First-principles data

[PBE] orthorhombic Ru3Pt intermetallic (space group Imm2) (remark: doubtful: it includes the strain energy of another functional's geometry): E_f = 0.07 eV/atom
[rSCAN] cubic NaBi2 intermetallic (space group Fd-3m) (remark: doubtful: it includes the strain energy of another functional's geometry): E_f = -0.14 eV/atom
[rSCAN] LaPb2TaO6 (space group Fm-3m) (remark: doubtful: it includes the strain energy of another functional's geometry): E_f = -2.43 eV/atom
[MACE-MPA-0 (machine-learned potential)] monoclinic gallium aluminum nitride GaAlN2 (space group Cm): E_f = -1.00 eV/atom
[vdW-DF2] rhombohedral AgCo intermetallic (space group R-3m) (remark: doubtful: it includes the strain energy of another functional's geometry): E_f = 0.51 eV/atom
[LDA] monoclinic BiSbS3 (space group Cm): E_f = -0.31 eV/atom
[PBE] rhombohedral KLi6Sc intermetallic (space group R-3m) (remark: doubtful: it includes the strain energy of another functional's geometry): E_f = 0.19 eV/atom
[PET-OMat-S (machine-learned potential)] PbSiGe2 (space group P1), P1 order with 58% unlike pairs: E_f = 0.21 eV/atom
[LDA] orthorhombic In6P5As (space group C222): E_f = -0.22 eV/atom
[PBE] hexagonal PrFe3In2 intermetallic (space group P6/mmm): E_f = 0.05 eV/atom
[LDA] TiNb2TaC4 (space group P2/m) (remark: doubtful: it includes the strain energy of another functional's geometry): E_f = -0.79 eV/atom
[PBE] zinc-blende SiGe (space group F-43m): E_f = 0.03 eV/atom
[PBE+rVV10L] cubic lead(II) titanate (space group Pm-3m), started as Pmmm: E_f = -2.40 eV/atom; vs observed: PbTiO3 (tetragonal, P4mm): formation enthalpy -1145.2 kJ/mol (298 K)
[SevenNet-0 (machine-learned potential)] rhombohedral cobalt tin selenide Co3Sn2Se2 (space group R-3m): E_f = -0.26 eV/atom
[PBE] LiAgCl2 (space group P4/mmm): E_f = -1.11 eV/atom
[LAK] trigonal Sn3S2Se (space group P-3m1) (remark: doubtful: it includes the strain energy of another functional's geometry): E_f = -0.31 eV/atom
[PET-OMat-S (machine-learned potential)] In4PAs3 (space group R3m): E_f = -0.23 eV/atom
[LDA] cubic NaBaCeAsO6 (space group F-43m) (remark: doubtful: it includes the strain energy of another functional's geometry): E_f = -2.69 eV/atom
[PBE] rhombohedral magnesium ruthenium phosphide MgRuP2 (space group R3m): E_f = -0.12 eV/atom
[r²SCAN] OsNBr (space group P-6m2) (remark: doubtful: it includes the strain energy of another functional's geometry): E_f = 1.01 eV/atom
[WC] orthorhombic Mg2Hg2STe3 (space group Pmm2) (remark: doubtful: it includes the strain energy of another functional's geometry): E_f = -0.55 eV/atom
[PBEsol] cubic FeCoMn2 intermetallic (space group Fm-3m): E_f = 0.06 eV/atom
[SevenNet-l3i5 (machine-learned potential)] GaAl3Se6 (space group R-3): E_f = -0.68 eV/atom
[PBEsol] hexagonal Ru2IrNi intermetallic (space group P-6m2): E_f = 0.08 eV/atom